DFT results

[r²SCAN] cubic diruthenium phosphide in #225: density of states within about 0.2 eV of the Fermi level = 1.231 states/eV per atom, mean Fermi velocity = 4.877 10⁵ m/s
[r²SCAN] tetragonal MoTiN in #119: resistivity times mean free path, ρλ (along c) = 17.32 10⁻¹⁶ Ω m²